DFT-PBEsol predicts that LiUO₂(BO₃) (P1) has an electronic permittivity of 4.08, a lowest optical vibration at Γ of 139 cm⁻¹, a highest vibration at Γ, with the longitudinal shift of 1415 cm⁻¹, a total width of the hyperbolic ranges of 534 cm⁻¹ and a lowest polar vibration of 173 cm⁻¹.
r2SCAN with spin-orbit coupling gives Al₂CF₂ (P3̄m1) a band gap with spin-orbit coupling in r2SCAN of 1.50 eV.